DFT results

CrNaCs₂F₆ (space group R3̄m) / r2SCAN / formation energy: -3.15 eV/atom
AlCaSiH (space group P3m1) / r²SCAN+rVV10 / density: 2.32 g/cm³ / energy above competing phases: 5 meV/atom / cohesive energy: 3.76 eV/atom
Pb₂O₃ (space group R3̄c) / r2SCAN / density: 8.55 g/cm³ / energy above competing phases: 30 meV/atom / cohesive energy: 3.91 eV/atom; vs measured: Pb2O3 (P21/c): density = 10.05 g/cm³ (298 K)
IrTiMn₂O₆ (space group R3) / r²SCAN+U / density: 6.76 g/cm³ / states at Fermi level: 0.312 per eV per atom
Pb₃IF₅ (space group Amm2) / optB86b-vdW / density: 7.75 g/cm³
layered double perovskite Co₂LaBaO₆ / r2SCAN / density: 7.02 g/cm³ / cohesive energy: 5.47 eV/atom / states at Fermi level: 0.39 per eV per atom
cubic perovskite CrSrO₃ / r²SCAN+U / formation energy: -2.62 eV/atom
CsBiCl6 (space group Fm-3m) / r²SCAN+rVV10 / density: 2.26 g/cm³ / energy above competing phases: 234 meV/atom / cohesive energy: 2.47 eV/atom
Cr₂MgK₄F₁₁ (space group C2/c) / a study of an altermagnet's splitting in HSE06 (with r²SCAN+U's k-mesh correction) (remark: from a coarse k-mesh) / mean altermagnetic splitting in HSE06: 0.126 eV
orthorhombic TiCaO₃ (space group Pnma) / r²SCAN+U / net magnetic moment: 0.00 μB/atom
Be₄RbSb₃ (space group R3̄m) / r2SCAN / density: 4.47 g/cm³ / energy above competing phases: 202 meV/atom / cohesive energy: 2.91 eV/atom / states at Fermi level: 0.07 per eV per atom
Co₂CsO₄ (space group I4̄) / r²SCAN+U / density: 3.83 g/cm³ / energy above competing phases: 138 meV/atom